Calculated properties

r²SCAN+rVV10 run on Sr2ZnO2Cl2 [I4/mmm] finished: density = 4.60 g/cm³, formation energy ΔEcp relative to the most competing phases = -1 meV/atom, cohesive energy = 4.62 eV/atom
r²SCAN+rVV10 run on VS2Br2 [C2/m, monoclinic] finished: density = 3.86 g/cm³, cohesive energy = 3.62 eV/atom
r²SCAN run on Cs2CuF6 [I4/mmm] finished: density = 4.13 g/cm³, formation energy ΔEcp relative to the most competing phases = -40 meV/atom, cohesive energy = 3.36 eV/atom
r²SCAN run on V3Cr2IrSi2 [Pmm2], no spin finished: density = 8.49 g/cm³, cohesive energy = 5.13 eV/atom, N(EF) = 0.584 per eV per atom
r²SCAN+U run on Ba3NiRuSbO9 [P-3m1] finished: density = 6.66 g/cm³, formation energy ΔEcp relative to the most competing phases = -1 meV/atom
r²SCAN run on C14 Os2Yb, without spin polarization finished: density = 17.59 g/cm³, cohesive energy = 6.31 eV/atom, N(EF) = 1.438 per eV per atom
r²SCAN run on Mn2O5As [C2/c, monoclinic] finished: density = 4.47 g/cm³, formation energy ΔEcp relative to the most competing phases = 49 meV/atom, cohesive energy = 4.69 eV/atom
r²SCAN+D3 run on LaSb3F12 [R3m] finished: density = 5.16 g/cm³, formation energy ΔEcp relative to the most competing phases = 56 meV/atom
r²SCAN+U run on VMgO3 [C2/m, monoclinic] finished: density = 3.18 g/cm³, formation energy ΔEcp relative to the most competing phases = 48 meV/atom
r²SCAN+rVV10 run on La5Sn3 [P63/mcm] finished: density = 6.37 g/cm³, formation energy ΔEcp relative to the most competing phases = -2 meV/atom, cohesive energy = 4.78 eV/atom, N(EF) = 0.56 per eV per atom
GGA-PBE run on SiO2 [Cmcm, orthorhombic] finished: density = 3.50 g/cm³, formation energy ΔEcp relative to the most competing phases = 315 meV/atom, cohesive energy = 6.07 eV/atom; vs measured: SiO2 (amorphous, fused quartz fiber): density 2.2 g/cm³; SiO2 (phase not stated): cohesive energy 6.416 eV per atom (atomisation enthalpy)
r²SCAN+U run on VPO4 [I-4, tetragonal] finished: density = 2.42 g/cm³
HSE06 run on Li2MgAl [F-43m] finished: density = 1.49 g/cm³, formation energy ΔEcp relative to the most competing phases = 27 meV/atom
r²SCAN run on WVB2 [Amm2, orthorhombic] finished: density = 11.02 g/cm³, cohesive energy = 6.95 eV/atom, N(EF) = 0.42 per eV per atom
r²SCAN+rVV10 run on Ni2EuP4 [Fddd, orthorhombic] finished: density = 5.77 g/cm³, formation energy ΔEcp relative to the most competing phases = 4 meV/atom, cohesive energy = 4.55 eV/atom, N(EF) = 0.43 per eV per atom
r²SCAN run on CrMnRbS2 [Cccm, orthorhombic] finished: density = 3.83 g/cm³, formation energy ΔEcp relative to the most competing phases = 17 meV/atom, cohesive energy = 3.77 eV/atom